| Compound | Case | Method | Remark | q at E_F = E_CBM of amorphous HfO2 [e] |
|---|---|---|---|---|
| near-interface oxygen vacancy in a-HfO2/a-SiO2 | 0.3 Å into the amorphous HfO2 from interface 1 | HISS | one site in one model; shallow levels aren't counted; a lower structure may be missing | -2 |